Crystal & Space group & System & Theory & Remark & Result \\
\hline
Y7CoI12 & R-3 & neutral I vacancy (site 1 of 2), 40-atom cell & hybrid DFT (HSE06) & doubtful: the cells may be in different spin or electronic states, so their differences needn't come from the stated change & theoretical largest gap near E$_{F}$ 0.505 eV; theoretical highest occupied to lowest unoccupied eigenvalue gap 0.505 eV; maximum atom-resolved spin moment 1.238 μB \\
ordered Ba$_{0.25}$Sr$_{0.75}$O & Cmmm & Pb$_{\mathrm{Ba}}$ center, 1 out of 4 & hybrid DFT (HSE06) & doubtful: it includes the strain energy of another functional's geometry & substitutional energy 3.1 eV \\
platinum silver oxide PtAgO$_{2}$ & P2/m & Hg$_{\mathrm{Ag}}$ center (site 2 of 2), 1 out of 6 & hybrid DFT (HSE06) & - & theoretical largest gap near E$_{F}$ 0.826 eV; theoretical highest occupied to lowest unoccupied eigenvalue gap 0.000 eV \\
V-Au compound V$_{6}$Au & R$\bar{3}$ & (10$\bar{1}$0) face, 12.9 Å thick film & r2SCAN+D3(BJ)-ATM+SOC & doubtful: it includes the strain energy of another functional's geometry & surface formation energy 2.8 J/m2 \\
Mg-Nb-Zn compound MgNbZn$_{2}$ & P4/mmm & - & hybrid DFT (HSE06) & - & density of states within about 0.2 eV of the Fermi energy 0.210 states/eV per atom; average Fermi velocity 7.979 10⁵ m/s \\
La-Y-Sc-In compound LaY$_{2}$ScIn$_{4}$ & R$\bar{3}$m & - & r2SCAN+SOC & - & density of states within about 0.2 eV of the Fermi energy 0.587 states/eV per atom \\
scandium aluminum nitride ScAl$_{2}$N$_{3}$ & Cm & neutral F$_{\mathrm{i}}$ center, calculated in a cell of 36 atoms & DFT-LDA & - & net spin magnetisation per cell 1 μB; maximum atom-resolved spin moment 0.332 μB \\
ZnCdBa$_{2}$O$_{2}$S$_{2}$ & P3m1 & (11$\bar{2}$0) face, 10.2 Å thick film & r2SCAN+rVV10 & - & E$_{vac}$ − E$_{VBM}$ 4.6 eV \\